Simulation summary

Nb3Ir (Pm-3n), Si substituting for Ir, 25% Si by DFT-LDA -> electronic density of states near the Fermi level (within about 0.4 eV) 0.847 states/eV per atom
Hf2TaMoSi2 (Pmc21), neutral Ta interstitial, 24-atom cell by DFT (r2SCAN) -> electronic density of states near the Fermi level (within about 0.4 eV) 0.341 states/eV per atom
Al2B5N5As2 (R3m) by DFT (r2SCAN) -> electronic density of states near the Fermi level (within about 0.4 eV) 0.090 states/eV per atom
Bi₃Pt₂Mg₈ (#65), neutral vacant bismuth site (Va(Bi)) (11-fold site), 26-site supercell by DFT-LDA -> electronic density of states near the Fermi level (within about 0.4 eV) 0.341 states/eV per atom
IrGe₄ (#152), substitutional cadmium on the germanium site (Cd(Ge)) (site 2 of 3), sublattice concentration 1/24 by hybrid DFT (HSE06) -> electronic density of states near the Fermi level (within about 0.4 eV) 0.219 states/eV per atom
ordered Hf₀.₅Zr₀.₅In₀.₅Al₀.₅ (#99), neutral zirconium-on-hafnium antisite (Zr(Hf)), 32-site supercell by DFT (PBEsol) -> electronic density of states near the Fermi level (within about 0.4 eV) 0.664 states/eV per atom
Nb₅Ta₆ (#12), neutral vacant tantalum site (Va(Ta)) (site 3 of 3), 33-site supercell by r2SCAN+SOC -> electronic density of states near the Fermi level (within about 0.4 eV) 1.270 states/eV per atom
Sr2RuNiSi2 (P-4m2) by DFT (r2SCAN) -> electronic density of states near the Fermi level (within about 0.4 eV) 0.502 states/eV per atom, Hill-averaged shear modulus GH 30.03 GPa, Young's modulus (Voigt–Reuss–Hill average) 71.59 GPa, elastic tensor component C11 125.9 GPa, elastic tensor component C12 30.11 GPa, elastic tensor component C13 19.05 GPa